{"formula": "RbTbS2", "sg": "R-3m, rhombohedral", "xc": "r2SCAN and r2SCAN+rVV10", "clamped-ion dielectric permittivity ε(∞)": 4.52, "ionic dielectric constant": 6.66, "refractive index": 2.13, "n_max − n_min": 0.224, "normal-incidence reflectance below the band gap": 0.130, "electronic polarisability [Å³ per formula unit]": 14.0}
{"formula": "K2AuBi", "sg": "Cmcm, orthorhombic", "xc": "r2SCAN and r2SCAN+rVV10", "clamped-ion dielectric permittivity ε(∞)": 8.11, "ionic dielectric constant": 6.17, "refractive index": 2.85, "n_max − n_min": 0.842, "normal-incidence reflectance below the band gap": 0.231, "electronic polarisability [Å³ per formula unit]": 23.0}
{"formula": "Ca2NI", "sg": "P63/mmc, hexagonal", "xc": "r²SCAN", "clamped-ion dielectric permittivity ε(∞)": 5.16, "ionic dielectric constant": 8.46, "refractive index": 2.27, "n_max − n_min": 0.012, "normal-incidence reflectance below the band gap": 0.151, "electronic polarisability [Å³ per formula unit]": 12.6}
{"formula": "AgBiO2", "sg": "P21/m, monoclinic", "xc": "HSE06", "clamped-ion dielectric permittivity ε(∞)": 5.37, "refractive index": 2.32, "n_max − n_min": 0.217, "normal-incidence reflectance below the band gap": 0.158, "electronic polarisability [Å³ per formula unit]": 9.84}
{"formula": "SrAg2S2", "sg": "I41/amd, tetragonal", "xc": "HSE06", "clamped-ion dielectric permittivity ε(∞)": 5.38, "refractive index": 2.32, "n_max − n_min": 0.015, "normal-incidence reflectance below the band gap": 0.158, "electronic polarisability [Å³ per formula unit]": 16.9}
{"formula": "wurtz-kesterite Li2ZnSnSe4", "xc": "r²SCAN", "clamped-ion dielectric permittivity ε(∞)": 5.39, "ionic dielectric constant": 2.64, "refractive index": 2.32, "n_max − n_min": 0.060, "normal-incidence reflectance below the band gap": 0.158, "electronic polarisability [Å³ per formula unit]": 28.2}
{"formula": "MgCo2Mn2O8", "sg": "Imm2, orthorhombic", "xc": "r2SCAN+U and HSE06", "clamped-ion dielectric permittivity ε(∞)": 5.31, "ionic dielectric constant": 4.90, "refractive index": 2.30, "n_max − n_min": 0.172, "normal-incidence reflectance below the band gap": 0.156, "electronic polarisability [Å³ per formula unit]": 18.6}
{"formula": "CoTiV4O12", "sg": "C2, monoclinic", "xc": "HSE06", "clamped-ion dielectric permittivity ε(∞)": 4.48, "refractive index": 2.12, "n_max − n_min": 0.133, "normal-incidence reflectance below the band gap": 0.129, "electronic polarisability [Å³ per formula unit]": 31.2}
{"formula": "CuWO3F2", "sg": "P21/m", "xc": "HSE06", "clamped-ion dielectric permittivity ε(∞)": 3.49, "refractive index": 1.87, "n_max − n_min": 0.201, "normal-incidence reflectance below the band gap": 0.091, "electronic polarisability [Å³ per formula unit]": 9.62}
{"formula": "MgZnSi2As4", "sg": "I-4", "xc": "HSE06", "clamped-ion dielectric permittivity ε(∞)": 9.42, "refractive index": 3.07, "n_max − n_min": 0.036, "normal-incidence reflectance below the band gap": 0.259, "electronic polarisability [Å³ per formula unit]": 31.6}
{"formula": "NaCuZr2F11", "sg": "P-1, triclinic", "xc": "HSE06", "clamped-ion dielectric permittivity ε(∞)": 2.17, "refractive index": 1.47, "n_max − n_min": 0.018, "normal-incidence reflectance below the band gap": 0.037, "electronic polarisability [Å³ per formula unit]": 14.1}
{"formula": "LaMnS3", "sg": "Pnma, orthorhombic", "xc": "HSE06", "clamped-ion dielectric permittivity ε(∞)": 12.5, "refractive index": 3.54, "n_max − n_min": 0.269, "normal-incidence reflectance below the band gap": 0.313, "electronic polarisability [Å³ per formula unit]": 19.2}
{"formula": "AgMg2InSe4", "sg": "Cm", "xc": "r2SCAN and r2SCAN+rVV10", "clamped-ion dielectric permittivity ε(∞)": 5.92, "ionic dielectric constant": 3.12, "refractive index": 2.43, "n_max − n_min": 0.071, "normal-incidence reflectance below the band gap": 0.174, "electronic polarisability [Å³ per formula unit]": 31.7}
{"formula": "Y2RhSbO7", "sg": "Imma", "xc": "HSE06", "clamped-ion dielectric permittivity ε(∞)": 4.53, "refractive index": 2.13, "n_max − n_min": 0.061, "normal-incidence reflectance below the band gap": 0.130, "electronic polarisability [Å³ per formula unit]": 17.3}
{"formula": "BaCuTiS3", "sg": "Cmcm", "xc": "r2SCAN and HSE06", "clamped-ion dielectric permittivity ε(∞)": 7.00, "ionic dielectric constant": 12.0, "refractive index": 2.65, "n_max − n_min": 0.393, "normal-incidence reflectance below the band gap": 0.204, "electronic polarisability [Å³ per formula unit]": 19.6}
{"formula": "CoGa2O4", "sg": "Imma", "experiment": "CoGa2O4 (spinel, Fd-3m): refractive index 1.999 (single crystal, at 600 nm, ellipsometry)", "xc": "r2SCAN+U and PBEsol+U", "clamped-ion dielectric permittivity ε(∞)": 4.67, "ionic dielectric constant": 6.42, "refractive index": 2.16, "n_max − n_min": 0.030, "normal-incidence reflectance below the band gap": 0.135, "electronic polarisability [Å³ per formula unit]": 9.43}